Computed values

Calculations on La8Bi3AsTe4 in R-3m, No. 166 with r2SCAN+rVV10 yield a mean interband ε2 from 800 to 2500 nm of 2.4.